First-principles data

| compound | space group | case | theory | remark | result |
|---|---|---|---|---|---|
| KInBr4 | Pnna | - | HSE06+D3 | - | theoretical band gap 4.15 eV |
| CuNi2Mn3(PO4)6 | R3, no. 146 | - | DFT-r2SCAN | the magnetic order is undecided | largest site-resolved magnetic moment 2.50 μB; μ_0M_s 0.12 T; FM stabilisation energy against the most favourable competing order -7 meV per magnetic atom |
| ZrGe (zirconium monogermanide) | Cmcm, no. 63 | - | DFT-r2SCAN | - | atomic volume 18.8 Å³ per atom |
| YCu6In6 | Immm | - | anisotropic Eliashberg theory in r2SCAN | - | anisotropic Eliashberg Tc with the r2SCAN functional (incl. SOC correction, if any) 0.0 K |
| Ti3Zn2Al2 | I4/mmm, no. 139 | - | DFT-r2SCAN | - | atomic volume 15.6 Å³ per atom |
| CaSc2O4 (calcium scandate) | Pmmn, no. 59 | - | DFT-r2SCAN | - | modulus of elasticity in shear 60 GPa; tensile modulus 155 GPa |
| ordered Mg0.25Zn0.75S | P-43m, no. 215 | - | DFT-HSE06 | - | atomic volume 20.6 Å³ per atom |
| antiperovskite La3InO | Pm-3m, no. 221 | spin-orbit: if heavy | phonons alone in r2SCAN, at 300 K | - | phonon contribution to the electrical resistivity at 300 K 25.65 μΩ-cm; electron MFP at 300 K (r²SCAN, incl. SOC correction if any) 7.8 nm |
| Sr2SnO4 (strontium orthostannate) | Cmce, no. 64 | - | DFT-r2SCAN | - | enthalpy of formation -2.64 eV/atom |
| Cu2S3 (100) | Fdd2, no. 43 | - | r2SCAN+rVV10 | - | E_surf 0.37 J/m2 |
| Na4PbSi2Se6 | C2 | - | DFT-r2SCAN | - | ε_inf 5.54 |
| TiV5C6 | C2/m | - | DFT-r2SCAN | - | smallest principal value of the phonon-limited resistivity tensor at 300 K 39.75 μΩ-cm |
| Ti2In2N | P63/mmc | - | Meep, on r2SCAN | - | WGP ER (λ = 193 nm) 11.8 dB; wire-grid polarizer transmittance at 193 nm 28 % |
| ZnAl2 (10-10) | P-3m1, no. 164 | - | DFT-r2SCAN | - | E_surf 0.89 J/m2 |
| La3Pd2In3 | P-62m, no. 189 | - | DFT-r2SCAN | - | crystal density 7.61 g/cc; signed distance to the hull of all other phases (positive above) 50 meV/atom; cohesive energy per atom 4.18 eV/atom; electronic DOS g(E_F) 0.71 per eV per atom |
| Ag2GaAlTe4 | I-4 | - | Boltzmann equation in r2SCAN | - | relative coherence contribution to the lattice thermal conductivity at 300 K (BTE, r2SCAN) 4.63 %; κ_ph anisotropy ratio (max/min, 300 K, r2SCAN-BTE) 1.04; lattice thermal conductivity along the least conductive direction at 300 K (BTE, r2SCAN) 1.62 W m-1 K-1; average phonon linewidth-to-frequency ratio at 300 K from the Boltzmann transport equation with r2SCAN 2.76 %; average lattice thermal conductivity at 300 K from the Boltzmann transport equation with r2SCAN 1.67 W m-1 K-1; average lattice thermal conductivity at 300 K for a grain size of 20 nm (r2SCAN) 0.598 W m-1 K-1 |
| ordered Hg0.5Cd0.5O | C2/m, no. 12 | - | DFT-r2SCAN | - | aa component of the lattice thermal conductivity tensor at 300 K (BTE with r2SCAN force constants) 8.13 W m-1 K-1; κ_lat,b (300 K, BTE, r2SCAN) 8.64 W m-1 K-1; c-axis lattice thermal conductivity at 300 K from the Boltzmann transport equation with r2SCAN 15.10 W m-1 K-1; phonon mean free path at 50% cumulative lattice thermal conductivity at 300 K (BTE, r2SCAN) 53.6 nm; r2SCAN-BTE orientationally averaged lattice thermal conductivity at 300 K in the isotopically pure limit 11.05 W m-1 K-1; Γ_4ph/Γ_total of heat-carrying phonons at 300 K (r2SCAN, BTE) 7.7 % |
| In2GeSe (110) | I-42d, no. 122 | - | DFT-r2SCAN | - | ionisation energy 4.97 eV |
| ZnTe (zinc telluride) | - | temperature: 300, mass of: Zn, mass: 24.3 | Boltzmann equation in r2SCAN, with Zn's mass set to 24.3 | - | Tr(κ_ph)/3 at T = 300 K from the phonon Boltzmann equation at the r2SCAN level, with one atomic species assigned a different mass 28.64 W m-1 K-1; phonon thermal conductivity κ_ph in the highest-κ direction at 300 K, from the Boltzmann equation with r2SCAN and a modified mass for one element 28.64 W m-1 K-1; lattice thermal conductivity along the least conductive direction at 300 K (BTE, r2SCAN, one element's atomic mass modified) 28.64 W m-1 K-1; κ_L,max/κ_L,min at 300 K (r²SCAN, BTE, mass of one element modified) 1.00; mean phonon thermal conductivity of the isotopically pure crystal at 300 K from the Boltzmann transport equation in r2SCAN, with the mass of one element altered 31.83 W m-1 K-1; average frequency-normalised phonon broadening at 300 K from Boltzmann transport in r2SCAN with a modified mass for one element 0.60 % |
| Fe6Ge2B | P-62m, no. 189 | - | DFT-r2SCAN | - | TD-DFT optical penetration depth δ_p at λ = 30.4 nm 22.6 nm; TD-DFT optical penetration depth δ_p at λ = 58.4 nm 9.6 nm; 30.4 nm reflectivity calculated with time-dependent DFT 0.60 %; 58.4 nm reflectivity calculated with time-dependent DFT 18.3 % |
| CuCrTe2 | R3m, no. 160 | temperature: 300, mass of: Te, mass: 79.0 | Boltzmann equation in the hybrid HSE06, with Te's mass set to 79 | - | phonon ⟨Γ/ω⟩ at 300 K (HSE06, BTE, modified mass for one element) 3.44 %; coherence fraction κ_C/κ_L at 300 K (HSE06 phonon BTE, one element's mass changed) 2.40 %; 4ph share of the total scattering rate of heat-carrying phonons at 300 K (HSE06 phonon BTE, mass substitution on one element) 9.1 %; phonon mean free path at 50% cumulative lattice thermal conductivity at 300 K (BTE, HSE06, one element's mass changed) 63.5 nm |
| RbNa2Ca2Nb5O16 | P4/mmm | - | MPB, on r2SCAN with the gap of HSE06 | - | shortest wavelength with anomalous dispersion in a waveguide 685 nm |
| GaSbO4 (gallium antimonate) | Cmmm, no. 65 | - | r2SCAN+U | - | Γ_4ph/Γ_total of heat-carrying phonons at 300 K (r2SCAN+U, BTE) 4.3 % |
| Sc3MoB7 | Cmcm, no. 63 | - | DFT-r2SCAN | - | atomic volume 10.4 Å³ per atom |